crystal	space group	case	theory	remark	surface energy [J/m²]
FePdNi	I4mm	(100) surface, 3.9 Å film	PET-OMat-S (machine-learned potential)	-	2.0
Mg4Ag3Sn	R-3m	(11-20) surface, 11.8 Å film	DFT-PBEsol	-	0.8
SnO	P212121	(010) surface, 10.9 Å film	DFT-r2SCAN	-	0.5
(100) monoclinic Al3PAs2 surface	C2	17.8-Å-thick slab	DFT-r2SCAN	-	0.9
(110) monoclinic SrMnZrN3 surface	P2_1/m	9.0-Å-thick slab	DFT-PBEsol	-	1.1
(11-20) trigonal ordered Mg0.5Hg0.25Zn0.25Te surface	P3m1	11.2-Å-thick slab	AM05	doubtful: it includes the strain energy of another functional's geometry	0.2
(10-11) rhombohedral Ag4In surface	R-3m	5.1-Å-thick slab	DFT (LDA)	doubtful: it includes the strain energy of another functional's geometry	0.9
(010) orthorhombic CsK2Cl3 surface	Immm	9.8-Å-thick slab	DFT-PBEsol	-	0.1
Sc4Rh2CoPd	R-3m	(10-10) surface, 6.5 Å film	DFT-HSE06	doubtful: it includes the strain energy of another functional's geometry	1.8
(11-20) rhombohedral RaSnF6 surface	R-3	7.6-Å-thick slab	HISS+SOC	doubtful: it includes the strain energy of another functional's geometry	0.2
BaCaZnAs2	Cmc21	(010) surface, 8.5 Å film	mBEEF	doubtful: it includes the strain energy of another functional's geometry	0.6
In4GaP5	I-4m2	(100) surface, 6.1 Å film	DFT-r2SCAN	-	0.8